rev-vdW-DF2 run on hydroxylated α-Al₂O₃(0001) with a bridging OH density of 15.3 nm⁻², band of the O-H stretch of hydrogen-bonded OH bonded to two Al (the lower in wavenumber of 2 such; one mode per cell) at the reacting site before the step O-SiMe3* + Al2Me6 → O-Al2Me5* + SiMe4 (earlier: SiMe3(NMe2) binds at O-H and loses NMe2 as HNMe2), 1.4 nm² supercell (remark: not checked against measurements) finished: IR intensity per cell with the field normal to the surface = 0.0 km/mol
rev-vdW-DF2 run on hydroxylated h-La₂O₃(0001) (10.0 OH nm⁻²), band of the bend of OH bonded to Hf and two La (the 4th highest in wavenumber of 4 such; one mode per cell) at the reacting site after the step O-HfCl3* + H2O → O-HfCl2(OH)* + HCl (earlier: HfCl4 binds at O-H and loses Cl as HCl), 1.2 nm² supercell (remark: not checked against measurements; one of several forms of this termination; the product may have lower forms; less sure, as it couples to atoms that were held) finished: IR intensity per cell with the field normal to the surface = 3.7 km/mol
r2SCAN+rVV10 run on (2×1) phase of H-covered Si(001), band of the Ge-B stretch of BH2 bonded to Ge and Si (mixed with the twist of BH2 bonded to Ge and Si; one mode per cell) at the reacting site after the step BH3(g) + H* → BH2* + H2(g) (at a surface Ge atom next to Si), 2.4 nm² supercell (remark: not checked against measurements; the product may have lower forms) finished: IR intensity per cell with the field normal to the surface = 0.1 km/mol
DFT-PBEsol run on α-cristobalite SiO₂(101) surface with 4.9 single silanol groups per nm², band of the O-H stretch of OH bonded to Hf and Si (one mode per cell) at the reacting site before the step Hf-O-H* + SiH(NMe2)3 → Hf-O-SiH(NMe2)2* + HNMe2 (earlier: HfCl4 binds at O-H and loses Cl as HCl, then H2O replaces the grafted group's Cl with OH, releasing HCl (three times)), 1.6 nm² supercell (remark: not checked against measurements; rough, from few k-points) finished: I_IR per cell (in-plane, x + y) = 170 km/mol
DFT-PBEsol run on Ru(0001), with a quarter layer of O in hcp hollows (2×2), band of the antisymmetric deformation of CH3 bonded to three Ru (the higher in wavenumber of 2 such; one mode per cell) at the reacting site after the step AlMe3 → AlMe2* + Me*, 1.0 nm² cell (remark: not checked against measurements; the product may have lower forms) finished: IR intensity per cell with the field normal to the surface = 0.1 km/mol
r2SCAN+rVV10 run on hydroxyl-terminated monoclinic HfO₂(1̄11) with 2.3 terminal and 2.3 bridged OH per nm², band of the bend of OH bonded to two Hf (mixed with the skeletal bend at Mo bonded to five F and two O; symmetric Mo-F stretch of F bonded to Hf and Mo; the lower in wavenumber of 2 such; one mode per cell) at the reacting site before the step O-MoF5* + H2O → O-MoF4(OH)* + HF (earlier: MoF6 binds at O-H and loses F as HF), 1.3 nm² supercell (remark: not checked against measurements; other bonds also changed, which the equation doesn't show; less sure, as it couples to atoms that were held) finished: IR intensity per cell with the field normal to the surface = 1.0 km/mol
r2SCAN+rVV10 run on 4H-SiC(0001), with one OH on each top Si atom, band of the symmetric Mo-O stretch of O bonded to Mo (one mode per cell) at the reacting site after the step O-H* + MoO2Cl2 → O-MoO2Cl* + HCl, 1.0 nm² cell (remark: not checked against measurements; an idealized termination; the product may have lower forms) finished: IR intensity per cell with the field normal to the surface = 2.0 km/mol
r2SCAN+rVV10 run on clean (111) surface of iridium, band of the Ti-N stretch of N bonded to two C and Ti (one mode per cell) at the reacting site after the step Ti(NMe2)4 → Ti(NMe2)3* + NMe2*, 1.0 nm² supercell (remark: not checked against measurements; the product may have lower forms) finished: IR intensity per cell with the field normal to the surface = 13 km/mol
rev-vdW-DF2 run on bare TiN(100), band of the Mo-Cl stretch of Cl bonded to Mo and Ti (mixed with the motion of the slab's own bonds; 2 modes per cell) at the reacting site after the step MoO2Cl2 → MoO2Cl* + Cl*, 1.2 nm² cell (remark: not checked against measurements; the product may have lower forms; less sure, as it couples to atoms that were held) finished: IR intensity per cell with the field normal to the surface = 18 km/mol
DFT-PBEsol run on θ_O = 0.5 ML on W(110), threefold hollow sites, (2×1), band of the rock of CH3 bonded to Si (mixed with the antisymmetric Si-C stretch of CH3 bonded to Si; the 2nd highest in wavenumber of 3 such; 2 modes per cell) at the reacting site after the step SiMe3(NMe2) → SiMe3* + NMe2*, 1.1 nm² supercell (remark: not checked against measurements; the product may have lower forms) finished: IR intensity per cell with the field normal to the surface = 2.8 km/mol
r2SCAN+rVV10 run on amorphous InGaZnO₄ with 6.9 OH/nm², band of the O-H stretch of hydrogen-bonded OH bonded to Ga and In (one mode per cell) at the reacting site before the step O-H* + O-AlCl2* → (O)2AlCl* + HCl (earlier: AlCl3 monomer binds at O-H and loses Cl as HCl), 1.2 nm² supercell (remark: not checked against measurements; one small patch, and a learned potential made the glass; other bonds also changed, which the equation doesn't show) finished: IR intensity per cell with the field normal to the surface = 15 km/mol
r2SCAN+rVV10 run on (0001)-oriented β-Si₃N₄ with 6.0 NH₂ and 6.0 NH surface species per nm², band of the rock of CH3 bonded to C (mixed with the rock of CH3 bonded to N; one mode per cell) at the reacting site after the step N-Hf(NH2)(NEtMe)2* + NH3 → N-Hf(NH2)2(NEtMe)* + HNEtMe (earlier: Hf(NEtMe)4 binds at N-H and loses NEtMe as HNEtMe, then NH3 replaces the grafted group's NEtMe with NH2, releasing HNEtMe), 1.5 nm² supercell (remark: not checked against measurements; the product may have lower forms) finished: IR intensity per cell with the field normal to the surface = 0.1 km/mol
DFT-PBEsol run on clean (100) face of germanium with p(2×2)-ordered buckled dimers, band of the rock of CH3 bonded to N (mixed with the antisymmetric N-C stretch of CH3 bonded to N; the 4th highest in wavenumber of 4 such; one mode per cell) at the reacting site after the step SiMe3(NMe2) → SiMe3* + NMe2*, 1.3 nm² supercell (remark: not checked against measurements; the product may have lower forms) finished: IR intensity per cell with the field normal to the surface = 0.1 km/mol
rev-vdW-DF2 run on zinc-blende ZnS(110), with one H2S for each top Zn, a third of them split into SH and H, band of the S-H stretch of weakly hydrogen-bonded SH2 bonded to Zn (the lower in wavenumber of 2 such; one mode per cell) at the reacting site after the step S-H* + MoO2Cl2 → S-MoO2Cl* + HCl, 1.2 nm² cell (remark: not checked against measurements; the product may have lower forms) finished: IR intensity per cell with the field normal to the surface = 19 km/mol
rev-vdW-DF2 run on clean (111) surface of platinum, band of the Ru-O stretch of O bonded to Ru (one mode per cell) at the reacting site after the step RuO4 → RuO3* + O*, 1.1 nm² supercell (remark: not checked against measurements; the product may have lower forms) finished: IR intensity per cell with the field normal to the surface = 62 km/mol
DFT-PBEsol run on bare Mo(110), band of the C-H stretch of CH bonded to two C and two Mo (the higher in wavenumber of 2 such; one mode per cell) at the reacting site after the step aniline → NHPh* + H* (aniline dissociates at a bond to H), 1.1 nm² cell (remark: not checked against measurements; the product may have lower forms) finished: IR intensity per cell with the field normal to the surface = 0.4 km/mol